{"compound": "AgAuAl2O4", "space_group": "P-6m2", "system": "at 10 GPa", "method": "DFT (PBEsol)", "remark": "without LO-TO splitting", "top optical phonon [cm⁻¹]": 819}
{"compound": "ScSeH", "space_group": "P-6m2", "method": "HSE06 hybrid DFT", "energy of formation [eV per atom]": -1.42}
{"compound": "Ta3W2Ti", "space_group": "P3m1", "method": "DFT-LDA", "density of states within about 0.2 eV of the Fermi level [states/eV per atom]": 1.054}
{"compound": "Zn2ZrO4", "space_group": "Imma", "method": "BLYP", "volume [Å³ per atom]": 12.7}